{"compound": "tetragonal SrBe₂PAs", "space_group": "I4mm, no. 107", "system": "(100)-oriented surface, 3.7 Å thick film", "method": "LDA", "remark": "doubtful: the cells may differ in a second way, such as a distortion that only some of them made, so their differences needn't come from the stated change", "electron affinity (EA) [eV]": 3.30}
{"compound": "Ba2MgO3", "space_group": "C2/c", "system": "(001) surface, 18.7 Å film", "method": "r2SCAN+D3(BJ)", "electron affinity (EA) [eV]": 1.04}
{"compound": "trigonal InGaAlAs₃", "space_group": "P3m1, no. 156", "system": "(11-20)-oriented surface, 10.3 Å thick film", "method": "PBEsol", "electron affinity (EA) [eV]": 4.30}
{"compound": "cubic K₂Pt", "space_group": "Fm-3m, no. 225", "system": "(110)-oriented surface, 10.6 Å thick film", "method": "vdW-DF3-opt1", "electron affinity (EA) [eV]": 2.19}
{"compound": "monoclinic ordered In₀.₅Al₀.₅Cl₃", "space_group": "C2, no. 5", "system": "two-dimensional crystal, 3-layer", "method": "r2SCAN+rVV10", "electron affinity (EA) [eV]": 3.78}
{"compound": "HfSe₃", "system": "two-dimensional crystal", "method": "r2SCAN", "electron affinity (EA) [eV]": 4.78}
{"compound": "monoclinic RuSeTe", "space_group": "P2₁/c, no. 14", "system": "(010)-oriented surface, 12.3 Å thick film", "method": "HISS+SOC", "electron affinity (EA) [eV]": 4.27}
{"compound": "beta-B₂O₃", "space_group": "Cmc2₁, no. 36", "system": "(010)-oriented surface, 9.2 Å thick film", "method": "LDA", "electron affinity (EA) [eV]": 1.94}
{"compound": "cubic ordered Si₀.₅Sn₀.₅", "space_group": "I2₁3, no. 199", "system": "(110)-oriented surface, H-capped slab of thickness 10.1 Å", "method": "LDA", "electron affinity (EA) [eV]": 4.39}
{"compound": "MnSnSe4", "space_group": "P2/m", "system": "sheet, 2 layers", "method": "TASK", "electron affinity (EA) [eV]": 5.75}
{"compound": "tetragonal CdSnSb₂", "space_group": "I-42d, no. 122", "system": "(110)-oriented surface, 13.8 Å thick film", "method": "r2SCAN", "electron affinity (EA) [eV]": 4.39}
{"compound": "Cs2MgI4", "space_group": "I4/mmm", "system": "(100) surface, 14.5 Å film", "method": "TASK", "electron affinity (EA) [eV]": 1.00}
{"compound": "monoclinic SrGaTaO₅", "space_group": "C2/c, no. 15", "system": "(010)-oriented surface, 9.2 Å thick film", "method": "r2SCAN", "electron affinity (EA) [eV]": 4.06}
{"compound": "trigonal TeP₂O₆F₂", "space_group": "P-3, no. 147", "system": "two-dimensional crystal, 2-layer", "method": "rev-vdW-DF2", "electron affinity (EA) [eV]": 3.82}
{"compound": "Sr2PtH6", "space_group": "Cmce", "system": "(110) surface, 10.3 Å film", "method": "HSE06", "electron affinity (EA) [eV]": 1.60}
{"compound": "CaMgO₂", "system": "(010)-oriented slab, ~9 Å thick, outermost Mg replaced by Zn", "method": "PBEsol", "electron affinity (EA) [eV]": 1.76}
{"compound": "hexagonal CsMo₃S₃", "space_group": "P6₃/m, no. 176", "system": "(0001)-oriented surface, 4.4 Å thick film", "method": "PBEsol", "electron affinity (EA) [eV]": 3.90}
{"compound": "monoclinic Cs₂CdAsH", "space_group": "P2₁/m, no. 11", "system": "(100)-oriented surface, 21.7 Å thick film", "method": "HSE06", "electron affinity (EA) [eV]": 0.88}
{"compound": "orthorhombic LiMgInO₃", "space_group": "Imm2, no. 44", "system": "(010)-oriented surface, 6.4 Å thick film", "method": "r2SCAN", "electron affinity (EA) [eV]": 2.81}
{"compound": "orthorhombic ordered Ga₀.₄Al₀.₆P₀.₆Sb₀.₄", "space_group": "Imm2, no. 44", "system": "(010)-oriented surface, 10.1 Å thick film", "method": "HSE06", "electron affinity (EA) [eV]": 4.25}
{"compound": "monoclinic Ba₂GaSnAs", "space_group": "P2₁/m, no. 11", "system": "(100)-oriented surface, 15.0 Å thick film", "method": "HSE12s+SOC", "electron affinity (EA) [eV]": 2.85}
{"compound": "RbLaSe2", "space_group": "R-3m", "system": "(11-20) surface, 17.6 Å film", "method": "optB88-vdW", "electron affinity (EA) [eV]": 2.23}
{"compound": "monoclinic GaTaO₄", "space_group": "C2/m, no. 12", "system": "(110)-oriented surface, 7.2 Å thick film", "method": "MS-PBEl", "electron affinity (EA) [eV]": 2.94}
{"compound": "NaSnBr₃", "system": "Cl atom occupying a Br lattice site (Cl_Br) (next to 3 Na and 3 Sn) in a sheet, site fraction 1/12", "method": "r2SCAN", "electron affinity (EA) [eV]": 3.83}
{"compound": "monoclinic SnGeO₃", "space_group": "P2₁/c, no. 14", "system": "two-dimensional crystal, 2-layer", "method": "vdW-DF3-opt2", "electron affinity (EA) [eV]": 4.02}
{"compound": "BeTlBr3", "space_group": "C2/m", "system": "(001) surface, 10.8 Å film", "method": "PBEsol", "electron affinity (EA) [eV]": 3.03}
{"compound": "trigonal CaSn₂Te₃", "space_group": "P-3m1, no. 164", "system": "(10-10)-oriented surface, 3.9 Å thick film", "method": "WC", "electron affinity (EA) [eV]": 4.24}
{"compound": "YInI6", "system": "sheet", "method": "HSE12s", "electron affinity (EA) [eV]": 4.50}
{"compound": "orthorhombic MgZr₃Pt₂PdAl₂", "space_group": "Amm2, no. 38", "system": "(110)-oriented surface, 3.5 Å thick film", "method": "r2SCAN", "electron affinity (EA) [eV]": 3.65}
{"compound": "tetragonal HfO₂", "space_group": "P4₂/nmc, no. 137", "system": "(100)-oriented surface, 3.6 Å thick film", "experiment": "HfO2 (phase not stated): electron affinity 2.7 eV", "method": "optB88-vdW", "electron affinity (EA) [eV]": 2.57}
{"compound": "tetragonal RhNbO₄", "space_group": "I4₁md, no. 109", "system": "(110)-oriented surface, 11.9 Å thick film", "method": "r2SCAN", "electron affinity (EA) [eV]": 5.86}
{"compound": "rhombohedral TaSe₂H", "space_group": "R3m, no. 160", "system": "two-dimensional crystal, 1L nanosheet", "method": "LAK", "electron affinity (EA) [eV]": 3.47}